First-principles data

- Ti3GeC(110) surface [Cmcm], t_film = 6.0 Å: GGA-PBEsol E_vac − E_F 3.42 eV
- Ti4SiBi2(101) surface [I4/mcm], t_film = 4.4 Å: optB88-vdW E_vac − E_F 4.19 eV
- ordered In0.6Ga0.4Te(110) surface [I4/mmm], t_film = 12.1 Å: HSE06 E_vac − E_F 4.53 eV
- Hf6CoPd2 [Amm2], (010) surface, 13.7 Å film: GGA-PBEsol E_vac − E_F 4.26 eV
- LaYRuPd(110) surface [F-43m], t_film = 4.9 Å: vdW-DF3-opt1 E_vac − E_F 3.24 eV
- TiPtAuCu(100) surface [I-4m2], t_film = 5.8 Å: HSE06 E_vac − E_F 4.83 eV
- BaAg3Sb2(110) surface [C2/m], t_film = 8.8 Å: HISS E_vac − E_F 3.58 eV
- Ca2LaAg2Ge2, (11-20) surface slab, around 11 Å in thickness, indices relative to the ordered structure's axes, outermost Ag exchanged for Cu: r²SCAN E_vac − E_F 3.16 eV
- V3Mo(100) surface [Immm], t_film = 9.0 Å: GGA-PBEsol E_vac − E_F 4.00 eV
- Lu2Cu2In(101) surface [P4/mbm], t_film = 9.8 Å: r²SCAN E_vac − E_F 3.31 eV
- ordered Ba0.5Sr0.25Ca0.25(110) surface [F-43m], t_film = 6.6 Å: r²SCAN+SOC E_vac − E_F 2.36 eV
- NiCu(10-11) surface [R-3m], t_film = 4.3 Å: HSE06 (remark: doubtful) E_vac − E_F 4.27 eV
- La2GeS5(100) surface [Pbam], t_film = 11.6 Å: optB88-vdW E_vac − E_F 5.65 eV
- BeHfSi(11-20) surface [P63/mmc], t_film = 9.2 Å: GAM E_vac − E_F 4.62 eV
- Sn5Te6 [C2/m], (110) surface, 18.6 Å film: HSE06 E_vac − E_F 4.78 eV
- FePt2(001) surface [I4/mmm], t_film = 17.0 Å: LDA E_vac − E_F 5.31 eV
- LaAu2ZnAl2(11-20) surface [P-3m1], t_film = 8.8 Å: r²SCAN+SOC E_vac − E_F 3.97 eV
- Ta3Au(110) surface [P4/mmm], t_film = 9.5 Å: HSE06 E_vac − E_F 4.69 eV
- RuNiSi(001) surface [Pnma], t_film = 10.4 Å: HSE12s E_vac − E_F 4.72 eV
- RuTlOCl4, 2D sheet: GGA-PBEsol E_vac − E_F 6.47 eV
- TiBiSe2(11-20) surface [P-6m2], t_film = 7.0 Å: BEEF-vdW E_vac − E_F 4.43 eV
- Mg4PtCu(100) surface [I422], t_film = 9.6 Å: HSE06 E_vac − E_F 3.28 eV
- NiAuSn2(001) surface [Pmmn], t_film = 9.0 Å: HSE03 E_vac − E_F 4.53 eV
- AgSn4Sb5(100) surface [I4/mmm], t_film = 8.5 Å: r²SCAN E_vac − E_F 4.57 eV